- Ta_Co at the Si-terminated CoSi2(111)/N-terminated WC-type TaN(0001) coincidence interface, substitutional on Co (0.7 Å from the interface plane, one solute per 0.86 nm²), 7:12 commensurate cells, misorientation 10.9°, TaN strains -2.2% and -2.2%: r²SCAN (remark: not checked against measurements; an idealized interface, with no sites tried inside the TaN; may depend strongly on the coverage; a lower structure may exist; the clean interface may be only metastable; the solute relaxes over 1 Å off that site) segregation energy from its most stable form, off the lattice sites beside an empty Co site, in bulk CoSi2 (negative if bound) -3.31 eV